- MnPdZn2 in Fm-3m: r2SCAN meta-GGA unscreened plasma energy of free electrons 7.13 eV, lowest plasmon 13.16 eV, plasmonic quality −ε1/ε2 at 633 nm 0.98, sunlight absorbed by an opaque piece 35 %, daylight through a 10 nm film 50 %, mean interband ε2 from 800 to 2500 nm 7.4
- AuMg6Pt in R-3m: r2SCAN meta-GGA unscreened plasma energy of free electrons 7.01 eV, least unscreened plasma energy over polarisations 6.90 eV, lowest plasmon 12.52 eV, sunlight absorbed by an opaque piece 28 %, daylight through a 10 nm film 16 %, width of hyperbolic range 0.00 eV
- NiYZr2 in P4mm: r2SCAN meta-GGA unscreened plasma energy of free electrons 3.51 eV, least unscreened plasma energy over polarisations 2.86 eV, lowest plasmon 13.78 eV, plasmonic quality −ε1/ε2 at 633 nm 0.25, sunlight absorbed by an opaque piece 38 %, daylight through a 10 nm film 24 %
- Y3Mg3Ir2Ag in P-62m: r2SCAN meta-GGA unscreened plasma energy of free electrons 3.26 eV, least unscreened plasma energy over polarisations 2.70 eV, lowest plasmon 12.69 eV, plasmonic quality −ε1/ε2 at 633 nm 0.25, sunlight absorbed by an opaque piece 37 %, daylight through a 10 nm film 23 %